DFT results

| Crystal | Space group | System | Theory | Result |
|---|---|---|---|---|
| CoHgAsBr | No. 156 | - | SevenNet-l3i5 (machine-learned potential) | frequency of the lowest Γ-point optical mode (negative values denote imaginary frequencies) 12.16 1/cm |
| PSN | No. 38 | - | GGA-PBEsol | cell volume per atom 13.7 Å^3/atom |
| Ga$_{2}$Al$_{2}$N$_{3}$P | No. 6 | - | DFT-LDA | cell volume per atom 12.7 Å^3/atom |
| W2MoSi6 | C222 | - | PET-OMAD-S+D3(BJ) (machine-learned potential) | E$_{form}$ -0.57 eV/atom |
| YScGaN$_{3}$ | No. 156 | - | TPSS | cell volume per atom 11.9 Å^3/atom |
| Ag | Im-3m | - | DFT-LDA | DOS near E$_{F}$ (about ±0.2 eV) 0.287 states/eV per atom; average Fermi velocity 13.61 10⁵ m/s |
| Ga$_{2}$BAl$_{3}$N$_{6}$ | No. 157 | biaxial ε$_{∥}$ = -2%, (0001) plane | DFT-LDA | electron band mass 0.33 m_0 |
| Li$_{5}$TiP$_{3}$ | No. 15 | - | HSEsol | computed band gap E$_{g}$ 1.23 eV |